| formula | symmetry | functional | Hill shear modulus [GPa] | Hill Young's modulus EH [GPa] | Poisson's ratio νH in the Hill approximation | polycrystalline longitudinal sound velocity [km/s] | polycrystalline transverse sound velocity [km/s] | θD^el [K] |
|---|---|---|---|---|---|---|---|---|
| tantalum cobalt boride TaCo2B | P2_1/c, #14 | MACE-MPA-0 (machine-learned potential) | 115.6 | 305.8 | 0.323 | 6.093 | 3.119 | 470.4 |
| NaAg3C4N4S4 | P1, #1 | PET-OMAD-S (machine-learned potential) | 7.23 | 19.50 | 0.348 | 3.074 | 1.484 | 188.5 |